Computed values

Ag2NpS6Y2 in C2/m, #12 | r2SCAN | n-type DOS effective mass: 6.4 m_e | effective density of states for electrons at room temperature: 4.1e+20 per cm³ | E(next same-spin CB) − E(lowest CB): 0.00 eV | hole effective mass: 2.0 m_e | density-of-states mass m_d* for holes: 2.5 m_e | effective density of states in the valence band at room temperature: 1e+20 per cm³